Simulation summary

| Compound | Symmetry | Functional | Largest on-site spin moment (sphere-integrated) [μB] | avg. spin splitting (VBM − 1 eV to VBM) [eV] | Average spin splitting within 1 eV above the conduction band minimum [eV] | Stabilization energy of the best altermagnetic state over the best competing magnetic state [meV per magnetic atom] |
|---|---|---|---|---|---|---|
| CeCo2Cl8 | C2/c | r2SCAN+U+rVV10 | 2.67 | 0.027 | 0.001 | -0.2 |